{"compound": "amorphous Si3N4 with 4.3 NH2 and 4.3 NH per nm²", "system": "trichloro(cyclopentadienyl)hafnium adsorbed on a full inhibitor layer of acetylacetone (enol) (bound by Hacac + NH2* → C5H7O2* + NH3; 3.4 per nm²), 1.16 nm² cell, gas at 10 Pa", "method": "transition-state theory on r²SCAN+rVV10", "remark": "not checked against measurements; one patch of a glass that a learned potential made; the slab has a lower form; with estimated vibrations", "log10 of the equilibrium fractional coverage of the molecular (non-dissociated) precursor state at 250 °C, ignoring its reactions": -5.7}